Task: estimate the r²SCAN, with a whole hole result for (SF3)(BF4) (R3m) (element: S, hole: whole).
Answer: first inflection of the S K edge with a whole hole 2477.8 eV, first peak of the S K edge with a whole hole 2478.3 eV, cross-section at the first peak of the S K edge with a whole hole 1.400 Mb and tallest peak of the S K edge with a whole hole 2478.3 eV

Task: estimate the r²SCAN, with a whole hole result for SiS2F12 (R-3) (element: S, hole: whole).
Answer: first inflection of the S K edge with a whole hole 2477.6 eV, first peak of the S K edge with a whole hole 2478.0 eV, cross-section at the first peak of the S K edge with a whole hole 1.434 Mb and tallest peak of the S K edge with a whole hole 2478.0 eV